The H_i–H_i complex in aluminium nitride (charge -1, spin 1/2, about C3v symmetry, nucleus: Al with 4 N at 1.87 to 1.90 Å, 3.67 Å from the atom with the most spin, mean of 3 alike) was studied in DFT-HSE06 (remark: this charge is never the stable one; the isotropic part lacks core polarization), where its aluminum-27 A-tensor principal value closest to zero equals 2.91 MHz, its intermediate-magnitude principal value of the ²⁷Al hyperfine tensor equals 3.35 MHz and its largest-magnitude principal component of A(²⁷Al) equals 4.40 MHz.